First-principles data

We ran DFT-r2SCAN on BaPd2As2 [P4/mmm] and found that its per-axis rms displacement of Ba atoms from equilibrium at 298 K is 0.107 angstrom, its per-axis rms displacement of Pd atoms from equilibrium at 298 K is 0.122 angstrom and its per-axis rms displacement of As atoms from equilibrium at 298 K is 0.101 angstrom.
We ran DFT-r2SCAN on β-Zn2BaP2 and found that its per-axis rms displacement of Ba atoms from equilibrium at 298 K is 0.124 angstrom, its per-axis rms displacement of Zn atoms from equilibrium at 298 K is 0.104 angstrom and its per-axis rms displacement of P atoms from equilibrium at 298 K is 0.094 angstrom.
When Ba3MgMo2O9 [C2] is calculated with r²SCAN+U, the per-axis rms displacement of Ba atoms from equilibrium at 298 K is 0.076 angstrom, the per-axis rms displacement of Mg atoms from equilibrium at 298 K is 0.073 angstrom, the per-axis rms displacement of Mo atoms from equilibrium at 298 K is 0.055 angstrom and the per-axis rms displacement of O atoms from equilibrium at 298 K is 0.082 angstrom.
When Ca3PtO6 [R-3] is calculated with DFT-r2SCAN, the per-axis rms displacement of Ca atoms from equilibrium at 298 K is 0.083 angstrom, the per-axis rms displacement of Pt atoms from equilibrium at 298 K is 0.063 angstrom and the per-axis rms displacement of O atoms from equilibrium at 298 K is 0.088 angstrom.
When BaNiSe2O8 [R-3] is calculated with r²SCAN+U, the per-axis rms displacement of Ba atoms from equilibrium at 298 K is 0.105 angstrom, the per-axis rms displacement of Ni atoms from equilibrium at 298 K is 0.081 angstrom, the per-axis rms displacement of Se atoms from equilibrium at 298 K is 0.078 angstrom and the per-axis rms displacement of O atoms from equilibrium at 298 K is 0.105 angstrom.
We ran DFT-r2SCAN on AlPd2Ca2 [C2/c] and found that its per-axis rms displacement of Ca atoms from equilibrium at 298 K is 0.104 angstrom, its per-axis rms displacement of Pd atoms from equilibrium at 298 K is 0.096 angstrom and its per-axis rms displacement of Al atoms from equilibrium at 298 K is 0.097 angstrom.
When Ni2ZrP2 [I4/mmm] is calculated with DFT-r2SCAN, the per-axis rms displacement of Zr atoms from equilibrium at 298 K is 0.082 angstrom, the per-axis rms displacement of Ni atoms from equilibrium at 298 K is 0.084 angstrom and the per-axis rms displacement of P atoms from equilibrium at 298 K is 0.073 angstrom.
When B2 RuZr is calculated with DFT-r2SCAN, the per-axis rms displacement of Zr atoms from equilibrium at 298 K is 0.062 angstrom and the per-axis rms displacement of Ru atoms from equilibrium at 298 K is 0.060 angstrom.
We ran DFT-r2SCAN on HfRuIrGa [F-43m] and found that its per-axis rms displacement of Hf atoms from equilibrium at 298 K is 0.052 angstrom, its per-axis rms displacement of Ru atoms from equilibrium at 298 K is 0.054 angstrom, its per-axis rms displacement of Ir atoms from equilibrium at 298 K is 0.054 angstrom and its per-axis rms displacement of Ga atoms from equilibrium at 298 K is 0.067 angstrom.
We ran r²SCAN+U on V2P3O12 [P-1] and found that its per-axis rms displacement of V atoms from equilibrium at 298 K is 0.068 angstrom, its per-axis rms displacement of P atoms from equilibrium at 298 K is 0.069 angstrom and its per-axis rms displacement of O atoms from equilibrium at 298 K is 0.103 angstrom.
We ran DFT-r2SCAN on KCdZn2(BO3)2F [P-31c] and found that its per-axis rms displacement of K atoms from equilibrium at 298 K is 0.135 angstrom, its per-axis rms displacement of Cd atoms from equilibrium at 298 K is 0.087 angstrom, its per-axis rms displacement of Zn atoms from equilibrium at 298 K is 0.089 angstrom, its per-axis rms displacement of B atoms from equilibrium at 298 K is 0.085 angstrom, its per-axis rms displacement of O atoms from equilibrium at 298 K is 0.104 angstrom and its per-axis rms displacement of F atoms from equilibrium at 298 K is 0.160 angstrom.
We ran DFT-r2SCAN on Y2ZnTiO6 [R3] and found that its per-axis rms displacement of Y atoms from equilibrium at 298 K is 0.074 angstrom, its per-axis rms displacement of Zn atoms from equilibrium at 298 K is 0.082 angstrom, its per-axis rms displacement of Ti atoms from equilibrium at 298 K is 0.067 angstrom and its per-axis rms displacement of O atoms from equilibrium at 298 K is 0.082 angstrom.
When NaZr2(AsO4)3 [R-3c] is calculated with DFT-r2SCAN, the per-axis rms displacement of Na atoms from equilibrium at 298 K is 0.158 angstrom, the per-axis rms displacement of Zr atoms from equilibrium at 298 K is 0.073 angstrom, the per-axis rms displacement of As atoms from equilibrium at 298 K is 0.079 angstrom and the per-axis rms displacement of O atoms from equilibrium at 298 K is 0.123 angstrom.
We ran DFT-r2SCAN on Nb2SrBa3O9 [P6_3/m] and found that its per-axis rms displacement of Ba atoms from equilibrium at 298 K is 0.113 angstrom, its per-axis rms displacement of Sr atoms from equilibrium at 298 K is 0.084 angstrom, its per-axis rms displacement of Nb atoms from equilibrium at 298 K is 0.084 angstrom and its per-axis rms displacement of O atoms from equilibrium at 298 K is 0.130 angstrom.
When In2MnCuTe4 [I-42m] is calculated with r²SCAN+rVV10, the per-axis rms displacement of Cu atoms from equilibrium at 298 K is 0.163 angstrom, the per-axis rms displacement of Mn atoms from equilibrium at 298 K is 0.158 angstrom, the per-axis rms displacement of In atoms from equilibrium at 298 K is 0.166 angstrom and the per-axis rms displacement of Te atoms from equilibrium at 298 K is 0.157 angstrom.
When In3Gd5O [I4/mcm] is calculated with DFT-r2SCAN, the per-axis rms displacement of Gd atoms from equilibrium at 298 K is 0.101 angstrom, the per-axis rms displacement of In atoms from equilibrium at 298 K is 0.097 angstrom and the per-axis rms displacement of O atoms from equilibrium at 298 K is 0.095 angstrom.
We ran r²SCAN+U on MnNaF4 [P2_1/c] and found that its per-axis rms displacement of Na atoms from equilibrium at 298 K is 0.127 angstrom, its per-axis rms displacement of Mn atoms from equilibrium at 298 K is 0.090 angstrom and its per-axis rms displacement of F atoms from equilibrium at 298 K is 0.129 angstrom.
When Gd2Mo3O12 [Pba2] is calculated with DFT-r2SCAN, the per-axis rms displacement of Gd atoms from equilibrium at 298 K is 0.085 angstrom, the per-axis rms displacement of Mo atoms from equilibrium at 298 K is 0.085 angstrom and the per-axis rms displacement of O atoms from equilibrium at 298 K is 0.132 angstrom.
We ran DFT-r2SCAN on AlPtPr [Pnma] and found that its per-axis rms displacement of Pr atoms from equilibrium at 298 K is 0.089 angstrom, its per-axis rms displacement of Pt atoms from equilibrium at 298 K is 0.089 angstrom and its per-axis rms displacement of Al atoms from equilibrium at 298 K is 0.095 angstrom.
When BaSrTi2N4 [P4mm] is calculated with DFT-r2SCAN, the per-axis rms displacement of Ba atoms from equilibrium at 298 K is 0.081 angstrom, the per-axis rms displacement of Sr atoms from equilibrium at 298 K is 0.092 angstrom, the per-axis rms displacement of Ti atoms from equilibrium at 298 K is 0.062 angstrom and the per-axis rms displacement of N atoms from equilibrium at 298 K is 0.085 angstrom.
We ran DFT-r2SCAN on RhBa4SbO8 [Cmmm] and found that its per-axis rms displacement of Ba atoms from equilibrium at 298 K is 0.079 angstrom, its per-axis rms displacement of Rh atoms from equilibrium at 298 K is 0.056 angstrom, its per-axis rms displacement of Sb atoms from equilibrium at 298 K is 0.056 angstrom and its per-axis rms displacement of O atoms from equilibrium at 298 K is 0.094 angstrom.
We ran DFT-r2SCAN on CuCa2O3 [Immm] and found that its per-axis rms displacement of Ca atoms from equilibrium at 298 K is 0.074 angstrom, its per-axis rms displacement of Cu atoms from equilibrium at 298 K is 0.067 angstrom and its per-axis rms displacement of O atoms from equilibrium at 298 K is 0.082 angstrom.
We ran DFT-r2SCAN on Ca5N2S2 [C2/m] and found that its per-axis rms displacement of Ca atoms from equilibrium at 298 K is 0.096 angstrom, its per-axis rms displacement of N atoms from equilibrium at 298 K is 0.092 angstrom and its per-axis rms displacement of S atoms from equilibrium at 298 K is 0.092 angstrom.
When Ca(N3)2·2H2O [P2_1/c] is calculated with r²SCAN+rVV10, the per-axis rms displacement of Ca atoms from equilibrium at 298 K is 0.103 angstrom, the per-axis rms displacement of O atoms from equilibrium at 298 K is 0.117 angstrom, the per-axis rms displacement of N atoms from equilibrium at 298 K is 0.125 angstrom and the per-axis rms displacement of H atoms from equilibrium at 298 K is 0.163 angstrom.